TaPt3 (Pm-3m, No. 221) by r2SCAN+SOC -> electronic density of states near the Fermi level (within about 0.2 eV) 1.111 states/eV per atom, mean Fermi speed 2.506 10⁵ m/s
ordered Mg0.4Zn0.6O (I4/mmm, No. 139) by AM05 -> theoretical smallest valence-to-conduction band gap at the same k-point 2.725 eV; vs lab value: Mg0.4Zn0.6O (alloy, wurtzite, P63mc): optical gap = 4.35 eV (film, 298 K, approximate, excitonic absorption edge, barrier layers, optical transmittance)
HfAgSi (P-6m2, No. 187) by rev-vdW-DF2 -> cell volume per atom 17.3 Å^3/atom
ordered Cd0.8Hg0.2S0.8Te0.2 (Imm2, No. 44) by r2SCAN -> electron band mass 0.10 m0
Zr2W3Al (R-3m, No. 166) by PBEsol (remark: without LO-TO splitting) -> highest optical phonon frequency at Γ 420 cm^-1
LuScB2O6 (R-3), -1% uniaxial strain along [0001] by HSE06 -> unit-cell parameter a 4.847 Å, c lattice constant 15.65 Å, density 5.280 g/cm^3, mean nearest-neighbour distance 1.536 Å, distance from scandium to the closest atom in its first coordination shell 2.119 Å, distance from Sc to its farthest first-shell neighbor 2.119 Å
Ga5AlAs6 (C222, No. 21) by PET-OMat-S (machine-learned potential) -> ΔHf -0.36 eV per atom
Ir2Zn3 (R-3m) by PBEsol -> electronic density of states near the Fermi level (within about 0.2 eV) 0.884 states/eV per atom, elastic tensor component C11 315.3 GPa, elastic tensor component C12 146.6 GPa, elastic tensor component C13 134.6 GPa, elastic tensor component C33 274.9 GPa, elastic tensor component C44 24.99 GPa
ScAgCuGa (F-43m, No. 216) by r2SCAN -> electronic density of states near the Fermi level (within about 0.2 eV) 0.334 states/eV per atom, mean Fermi speed 6.376 10⁵ m/s
ordered ZnS0.6Te0.4 (R3m, No. 160) by r2SCAN -> cell volume per atom 23.0 Å^3/atom
RbScTe2 (R-3m, No. 166) by PET-OMat-S (machine-learned potential) (remark: without LO-TO splitting) -> highest optical phonon frequency at Γ 224 cm^-1
ordered ZnS0.5Se0.25Te0.25 (I-42m, No. 121) by PBEsol -> ΔHf -0.64 eV per atom
ZrPtNiZn (I-4m2) by PBEsol (remark: without LO-TO splitting) -> highest optical phonon frequency at Γ 206 cm^-1
InScO3 (R3c) by LDA -> cell volume per atom 11.7 Å^3/atom
BSi2As (I-42d) by PBEsol+D3 (remark: without LO-TO splitting) -> highest optical phonon frequency at Γ 763 cm^-1
L1₂-ordered Pt3Ag by rev-vdW-DF2 -> lowest q = 0 optical phonon frequency ν_opt (minus sign if imaginary) 121.0 cm^-1
HfZrCdAg (P4mm) by HSE06 -> theoretical energy gap 0.00 eV
In2BN2P (Imm2, No. 44) by HSE06 -> theoretical energy gap 0.79 eV
gamma''-NbNi3 (I4/mmm, No. 139), +1% uniaxial strain along [110], other dimensions held by PET-OMat-S (machine-learned potential) (remark: without LO-TO splitting) -> highest optical phonon frequency at Γ 233 cm^-1
AgIn2Ga3S4Se4 (P2, No. 3) by PBEsol -> cell volume per atom 24.1 Å^3/atom
PSI (P3m1, No. 156) by MN12-L -> theoretical smallest valence-to-conduction band gap at the same k-point 1.449 eV
CuNb2Sb3 (P-4m2, No. 115) by PET-OMAD-S (machine-learned potential) -> ΔHf -0.25 eV per atom
AgBO2 (C2/c) by r2SCAN+D3(BJ) -> theoretical energy gap 2.01 eV
WNb (P21/m, No. 11), on the lattice of TaNb by HSE06 -> theoretical energy gap 0.00 eV